Simulation summary

At the r2SCAN+rVV10 level, PtSnSe4 in C2/m shows a band-gap shift per unit pressure of -122 meV/GPa, a calculated V(dE_g/dV) of 4.20 eV, a calculated direct band gap deformation potential ∂Eg,dir/∂ln V of 2.13 eV and a bulk modulus under hydrostatic loading of 34.4 GPa. At the r2SCAN level, Na4AuSn in Fmmm shows a Bader volume averaged over Na sites of 11.3 Å³, a Bader volume averaged over Au sites of 40.5 Å³ and a Bader volume averaged over Sn sites of 66.4 Å³. At the r2SCAN+rVV10 level, LaAuSb in P63/mmc (remark: metallic, and in good metals electrons carry most of the heat) shows a bulk-to-shear modulus ratio of 1.92, a speed of sound (longitudinal) of 3.64 km/s, a vt of 2.02 km/s, a Debye-averaged speed of sound of 2.25 km/s, a TD of 224 K and a minimum lattice contribution to the thermal conductivity of 0.48 W m⁻¹ K⁻¹. At the r2SCAN level, ScHfZn4 in F-43m shows a Sc 3d contribution to N(EF) in states per eV per Sc atom of 0.98, a Hf 5d contribution to N(EF) in states per eV per Hf atom of 1.25 and a Zn 3d contribution to N(EF) in states per eV per Zn atom of 0.013. According to r2SCAN, La2Pd4InSn in P-3m1 has an unscreened intraband plasma energy of 4.39 eV, a minimum unscreened ħω_p over polarizations of 2.61 eV, an energy of the lowest-lying plasmon of 11.51 eV, a localised surface plasmon Q factor (−ε1/ε2) for 633 nm light of 0.55, a solar-weighted absorptance of an optically thick sample of 41 % and a luminous transmittance of a 10 nm thick film of 52 %. At the r2SCAN level, MgAg3Zn in C2/c shows a Bader volume averaged over Mg sites of 6.0 Å³, a Bader volume averaged over Ag sites of 20.7 Å³ and a Bader volume averaged over Zn sites of 15.7 Å³. At the r2SCAN level, Mg2Ga3CrS8 in R-3m shows a centroid of the occupied S 3p PDOS (E_VBM = 0) of -2.22 eV. At the r2SCAN+rVV10 level, C16H28N6O18P4Zn2 in P-1 shows a bulk-to-shear modulus ratio of 2.37, a speed of sound (longitudinal) of 4.78 km/s, a vt of 2.48 km/s, a Debye-averaged speed of sound of 2.78 km/s, a TD of 395 K and a minimum lattice contribution to the thermal conductivity of 1.2 W m⁻¹ K⁻¹. At the r2SCAN level, Sc2TiGa9 in P4/mmm shows a worst-axis ρ0λ of 12.7 ×10⁻¹⁶ Ω m². According to r2SCAN, Lu2WO6 in P2/c has an effective mass of electrons at an angle of 22° to the crystallographic a axis of 2.5 m0, an effective mass of electrons at an angle of 22° to the normal of the ab plane of 4.5 m0 and an electron effective mass along the b axis of 12 m0. At the r2SCAN level, HfZr3Sb2 in P-4m2 shows an optical reflectivity R at 450 nm of 51 %, an optical reflectivity R at 550 nm of 51 %, an optical reflectivity R at 633 nm of 52 % and an optical reflectivity R at 650 nm of 52 %. At the r2SCAN level, ZrTi2Co in P4/mmm shows an EFG tensor eigenvalue Vzz for Zr of -2.98 ×10²¹ V/m², an electric field gradient asymmetry η at the zirconium nucleus of 0.00, a magnitude of the Zr quadrupole coupling constant of 12.7 MHz, a Zr NQR frequency ν_NQR (highest line) of 3.81 MHz, an EFG tensor eigenvalue Vzz for Ti of 1.65 ×10²¹ V/m² and an electric field gradient asymmetry η at the titanium nucleus of 0.00.